ordered HgS₀.₄Se₀.₆ [I-4m2]
functional: PET-OMat-S (machine-learned potential)
elastic constant C44: 22.55 GPa
Poisson's ratio (Hill average): 0.342
longitudinal speed of sound in a polycrystal: 2.918 km/s
transverse speed of sound in a polycrystal: 1.430 km/s
elastic Debye temperature: 155.2 K